Computed values

With TASK, we obtain for a normal Si-Si bond near the SiO2/Si0.75Ge0.25(001) interface (relaxed Si0.75Ge0.25) (0.5 Å into the Si0.75Ge0.25 from interface 1, at a site bonded to 1 Ge + 1 O + 2 Si) (remark: one site in one model; shallow levels aren't counted) a stable charge across the gap of Si0.75Ge0.25 of 0.00 e.